r2SCAN+rVV10 gives a shorted capacitor of polar (Pca21) Hf0.5Zr0.5O2 (001) between Ti-ended TiN(111) electrodes (8 cation planes thick, ordered alloy, rock-salt TiN strained to fit the film, abrupt single-domain model, polarization counted from cubic fluorite, with Y in place of all the outermost cations and 1/2 O removed for each outermost cation at its top interface) (remark: not checked against measurements) a ΔΦ$_{Bn}$ (mean of top and bottom interfaces, up minus down polarization) of -0.44 eV, a ΔE (P$_{up}$ state minus P$_{down}$ state) of -0.61 J m-2 and a top-electrode voltage at which both polarization states are equally stable (to first order) of 0.72 V.
RPBE on r2SCAN+rVV10 geometries gives a Pca2_1 Hf$_{0.5}$Zr$_{0.5}$O$_{2}$(111) ferroelectric capacitor with Rh(111) electrodes under short-circuit boundary conditions (6 cation planes thick, ordered alloy, fcc Rh strained to fit the film, abrupt single-domain model, polarization counted from cubic fluorite, with 1/2 O added for each outermost cation at its top interface) (remark: not checked against measurements) a ΔΦ$_{Bn}$ (mean of top and bottom interfaces, up minus down polarization) of 0.08 eV and a ΔE (P$_{up}$ state minus P$_{down}$ state) of -0.38 J m-2.
r2SCAN+rVV10 gives a shorted metal-ferroelectric-metal structure of Pca2_1 HfO$_{2}$(001) with Ti-terminated TiN(111) as top and bottom electrodes (8 cation planes thick, rock-salt TiN strained to fit the film, abrupt single-domain model, polarization counted from cubic fluorite, with 1 O added for each outermost cation at its top interface) (remark: not checked against measurements) a ΔΦ$_{Bn}$ (mean of top and bottom interfaces, up minus down polarization) of -0.46 eV, a ΔE (P$_{up}$ state minus P$_{down}$ state) of -0.36 J m-2 and a top-electrode voltage at which both polarization states are equally stable (to first order) of 0.35 V.